DFT results

With PBEsol, we obtain for mercury incorporated on the gallium sublattice (HgGa) in rhombohedral lanthanum gallium oxide (site fraction 1/6) a ΔE_sub of 6.46 eV. Calculations on Mo2IrNiGe2 in P-4m2, No. 115 with PBEsol+DMFT yield a largest long-lived d-shell local moment in the paramagnetic state of 0.382 μ_B, a largest equal-time local magnetic moment of any d shell of 1.819 μ_B and an effective mass enhancement of 1.291. Calculations on a neutral argon interstitial (Ar(i)) in MgNi2IrO6 in R3, No. 146 (supercell of 40 atoms) with r²SCAN (remark: doubtful) yield a net magnetic moment of the simulation cell (spin only) of 6 μ_B and a largest on-site spin moment of 1.329 μ_B. With r²SCAN, we obtain for V4Mo4Cr in I4/mmm, No. 139 a unit cell dimension a of 9.110 Å, a c-axis lattice parameter of 3.044 Å, a ρ of 8.406 g/cm3, a ⟨dNN⟩ of 2.591 Å and a shortest interatomic distance of 2.580 Å.